Q: What does PBE+D3(BJ) give for PtSe₄Zr (space group P-3m1) (biaxial ε∥ = +1.6%, (0001) plane)?
A: The lattice constant a is 3.789 Å, the lattice constant c is 10.95 Å, the density is 7.342 g/cm³, the mean distance to the nearest neighbour is 2.614 Å, the shortest distance from Pt to its first shell of neighbours is 2.528 Å and the longest distance from Pt to its first shell of neighbours is 2.528 Å.

Q: What does vdW-DF-cx give for SnGe2SiO8 (space group Cmm2)?
A: The computed band gap is 1.2 eV.

Task: estimate the r2SCAN result for AlMgMo₄ (space group C2/m).
Answer: volume 16 Å³ per atom

Q: What does PBE give for a sheet of NbWTe4?
A: The density of states within about 0.2 eV of the Fermi level is 0.654 states/eV per atom.